1. ScAuGe (P6_3mc), P = 15 GPa: r2SCAN (remark: doubtful) DOS near EF (about ±0.2 eV) 0.152 states/eV per atom